Computed values

Compound	Space group	Case	Functional	Remark	Result
trigonal MoTaC$_2$	P-3m1	B replacing C, site fraction 1/18	hybrid DFT (HSE06)	-	density of states within about 0.4 eV of the Fermi level 0.427 states/eV per atom
AgAl	Fmm2	Cu substituting for Ag (site 2 of 4), 1 in 12	DFT (r2SCAN)	-	density of states within about 0.4 eV of the Fermi level 0.342 states/eV per atom
orthorhombic AuIr$_3$Y$_2$Si$_4$	C222	-	DFT (PBEsol)	-	density of states within about 0.4 eV of the Fermi level 0.524 states/eV per atom
GdFeO3-type lanthanum titanium trioxide	-	Sc replacing La, site fraction 1/8	DFT (r2SCAN)	-	density of states within about 0.4 eV of the Fermi level 0.526 states/eV per atom
triclinic Al$_4$Ni$_3$Ru$_3$Nb$_2$	P1	neutral vacant Al site (next to 5 Al, 1 Nb, 4 Ni and 4 Ru), 36 atoms/cell	r2SCAN+rVV10	-	density of states within about 0.4 eV of the Fermi level 0.485 states/eV per atom
Sn3TeSe3	P21/m	-	DFT (r2SCAN)	-	density of states within about 0.4 eV of the Fermi level 0.349 states/eV per atom
NiAs-type AlP	P63/mmc	Ir substituting for Al, 4.17% Ir	DFT (PBEsol)	-	density of states within about 0.4 eV of the Fermi level 0.176 states/eV per atom
hexagonal Ti$_6$Ge$_2$Pt	P-62m	-	DFT (r2SCAN)	-	density of states within about 0.4 eV of the Fermi level 0.941 states/eV per atom
monoclinic Pd$_4$Sc$_5$Si$_6$	C2/m	W replacing Sc (12-fold site), site fraction 1/10	mBEEF	-	density of states within about 0.4 eV of the Fermi level 0.383 states/eV per atom
MAX-phase GaMo$_2$C	-	Ta replacing Mo, site fraction 1/16	HSE12s	-	density of states within about 0.4 eV of the Fermi level 0.457 states/eV per atom
monoclinic Ti$_7$ZrC$_4$	Pm	neutral vacant Ti site (site 5 of 5), 36 atoms/cell	r2SCAN+D3(BJ)-ATM	-	density of states within about 0.4 eV of the Fermi level 0.599 states/eV per atom
trigonal V$_2$MgO$_4$	P3m1	Ti replacing vanadium (site 6 of 6), site fraction 1/12	r2SCAN+SOC	-	density of states within about 0.4 eV of the Fermi level 0.364 states/eV per atom; net spin moment of the cell 22.98 μB; largest spin moment on one atom 2.039 μB; largest orbital moment on one atom, in size 0.036 μB
tetragonal Zn$_3$FeY$_4$	P4/mmm	neutral Zn-on-Y antisite defect (8-fold site), 32 atoms/cell	hybrid DFT (HSE06)	doubtful: the cells may be in different spin or electronic states, so their differences needn't come from the stated change	density of states within about 0.4 eV of the Fermi level 0.555 states/eV per atom; spin polarisation near the Fermi level -4.82 %; net spin moment of the cell 6.69 μB; largest spin moment on one atom 2.819 μB
trigonal Al$_3$Pt$_2$Y	P-3m1	neutral vacant Pt site, 54 atoms/cell	BEEF-vdW	doubtful	density of states within about 0.4 eV of the Fermi level 0.399 states/eV per atom
Ba2LuWO6	Fm-3m, cubic	yttrium substituting for lutetium, substitution level 1/4	r2SCAN+SOC	-	density of states within about 0.4 eV of the Fermi level 0.321 states/eV per atom
YB2C	Pbam	S substituting for B (next to 1 B and 2 C), 1 in 16	DFT (r2SCAN)	-	density of states within about 0.4 eV of the Fermi level 0.210 states/eV per atom
Ti2Ru2NiAl	P3m1	neutral Ni-on-Al antisite, 36-atom cell	HSE03	-	density of states within about 0.4 eV of the Fermi level 0.523 states/eV per atom
orthorhombic In$_2$ZnPdIr$_2$Ti$_2$Hf	Amm2	-	DFT (PBEsol)	-	density of states within about 0.4 eV of the Fermi level 0.542 states/eV per atom; energy of mixing from Ti3Ir2PdZnIn2 and Hf3Ir2PdZnIn2 in the Amm2 structure 11.48 meV/atom
monoclinic Al$_4$Fe$_3$	C2/m	-	rMS-RPBEl	-	density of states within about 0.4 eV of the Fermi level 0.454 states/eV per atom; spin polarisation near the Fermi level -24.06 %; largest spin moment on one atom 2.104 μB
triclinic Al$_2$Pd$_2$Mg	P-1	-	DFT (PBEsol)	-	density of states within about 0.4 eV of the Fermi level 0.364 states/eV per atom
rhombohedral SnIn$_2$MnO$_6$	R3	neutral interstitial Mn, 40 atoms/cell	DFT (r2SCAN)	-	density of states within about 0.4 eV of the Fermi level 0.049 states/eV per atom; spin polarisation near the Fermi level -11.16 %; net spin moment of the cell 24.17 μB; largest spin moment on one atom 4.297 μB
L12 TaRh3	Pm-3m	-	r2SCAN+rVV10	-	density of states within about 0.4 eV of the Fermi level 0.562 states/eV per atom
tetragonal SnNi$_9$Cr$_2$	P4/mmm	-	DFT (r2SCAN)	-	density of states within about 0.4 eV of the Fermi level 1.068 states/eV per atom; spin polarisation near the Fermi level 52.50 %; largest spin moment on one atom 2.647 μB
C15 Cr$_2$Ta	-	Au replacing Cr, site fraction 1/16	DFT (PBEsol)	-	density of states within about 0.4 eV of the Fermi level 1.016 states/eV per atom